Computed values

AgAu6Zn6 (space group P6/mmm) by r²SCAN → mean Bader basin volume (Ag) 17.6 Å³, mean Bader basin volume (Au) 20.6 Å³, mean Bader basin volume (Zn) 11.6 Å³